## gaseous AlMe2(NCO)
PBE0-D3(BJ) results
Al-C bond length (central atom to ligand): 1.941 angstrom
Al-N bond length (central atom to ligand): 1.783 angstrom
q$_{IAO}$ of the central Al: 1.26 e
q$_{Bader}$(Al), central atom: 2.36 e

## elementary step RhI$_{3}$* → RhI$_{2}$* + I* on the Si-terminated (011) surface of MnP-type RhSi (axes b < a < c)
rev-vdW-DF2 results
d$_{TS}$(Rh-I), breaking bond: 3.03 angstrom
magnitude of the imaginary frequency at the transition state in the rigid-slab approximation: 17 cm^-1
Q$_{ads}$^TS (Bader, net): -1.11 e
ZPE correction to E$_{a}$,fwd: -0.01 eV